PBEsol run on NiCu in P-6m2, (11-20) surface, 4.9 Å film finished: magnetic moment = 0.17 μ_B/atom
PBE run on CoNiF4 in Cmmm, orthorhombic finished: cell volume per atom = 11.8 Å³ per atom
r2SCAN run on Ni2FePt in P4/mmm, tetragonal finished: DOS within ~0.4 eV of EF = 0.571 states/eV per atom, spin polarization around the Fermi energy = -54.37 %, maximum site-projected spin moment = 3.328 μB
PBEsol run on MnFeB2 in Pmn2_1, orthorhombic, (1 0 0)-oriented surface, slab thickness = 5.9 Å finished: surface energy per unit area = 3.50 J m-2
PBE run on TaNb2MoAs8 in Cm, Al substituting for As (next to 3 Nb and 2 Ta), 12.5% Al finished: DOS within ~0.4 eV of EF = 0.375 states/eV per atom
PBE0@PBE run on wurtzite AlSb in P63mc, (10-10) surface, 11.3 Å film finished: computed band gap = 2.27 eV; vs measured: bulk AlSb (phase not stated): band gap 1.6 eV (indirect, approximate absorption edge, optical absorption)
MACE-MPA-0 (machine-learned potential) run on TaNbFe4Al2 in R-3m, rhombohedral, (11-20)-oriented surface, slab thickness = 4.2 Å finished: surface energy per unit area = 2.28 J m-2
PBEsol run on GaAlAsSb in P3m1, (11-20) surface, 4.2 Å film finished: average nearest-neighbor distance = 2.465 angstrom, film thickness measured between the outermost atomic centers = 2.910 angstrom
PET-MAD-S 1.6+D3(BJ) (machine-learned potential) run on Sn3S4Se2 in C2/m, monoclinic finished: bulk modulus = 37 GPa
rev-vdW-DF2 run on Sb2Se2Te in R3m, rhombohedral, neutral V_Sb center (next to 3 Se and 3 Te), supercell of 35 atoms finished: average outward displacement of the defect's nearest neighbors = -0.027 angstrom, largest displacement magnitude among host-lattice atoms = 0.123 angstrom
LDA run on Pd in Fm-3m, (111) surface, 11.2 Å film finished: DOS within ~0.2 eV of EF = 2.213 states/eV per atom
PBEsol run on NiCuAl in P3m1, trigonal, (11-20)-oriented surface, slab thickness = 5.3 Å finished: average nearest-neighbor distance = 2.374 angstrom, film thickness measured between the outermost atomic centers = 4.261 angstrom, shortest interatomic distance = 2.308 angstrom